Crystal; System; Theory; Remark; Result
reaction cyclo[C(CHCH2)CHCHCHCH]* → cyclo[C(CCH2)CHCHCHCH]* + H* on Ni-terminated δ-Ni2Si(100) (axes b < a < c) precovered with 15.3 Si per nm²; slab area 1.05 × 10⁻¹⁴ cm² per cell; rev-vdW-DF2; "this method missed its lab check on clean surfaces' barriers; the barrier may be too high, as the path starts above the reactants' lowest state"; "barrier height from the adsorbed reactant to the transition state 1.73 eV; ΔE_a,app (covered − clean), with gas-phase reference states 1.69 eV"
reaction AlH3(N(CH3)3)* → AlH2(N(CH3)3)* + H* on Al/Co-terminated CoAl(110) precovered with 3.3 PF3 per nm²; slab area 0.91 × 10⁻¹⁴ cm² per cell; optB88-vdW//rev-vdW-DF2; the same calculation in rev-vdW-DF2 missed its lab check on clean surfaces' barriers; "barrier height from the adsorbed reactant to the transition state 0.04 eV; E_TS relative to the gas-phase reactant -3.33 eV; ΔE_a,app (covered − clean), with gas-phase reference states -0.10 eV"
F transfer to the surface (WOF₄* → WOF₃* + F*) on the Si-terminated (112) slab of tetragonal WSi₂ with a preadsorbed W layer of 18.5 atoms nm⁻²; slab area 1.24 × 10⁻¹⁴ cm² per cell; optB88-vdW//rev-vdW-DF2; "the same calculation in rev-vdW-DF2 missed its lab check on clean surfaces' barriers; an adsorbed state may be short-lived; it may split as it lands; the layer is metastable; only an estimate, as no saddle converged"; barrier height from the adsorbed reactant to the transition state 0.01 eV
the reaction HCOOH* → HCO* + OH* on Ru(0001) precovered with 5.9 O per nm²; 1.02 nm² cell; RPBE//rev-vdW-DF2; the barrier may be too high, as the path starts above the reactants' lowest state; "barrier height from the adsorbed reactant to the transition state 1.16 eV; transition-state energy relative to the separately adsorbed products 0.67 eV; ΔE_a,app (covered − clean), with gas-phase reference states 0.52 eV"